First-principles data

Q: What does DFT (LDA) give for V2SSe2Te (P3m1)?
A: The theoretical energy gap is 0.00 eV.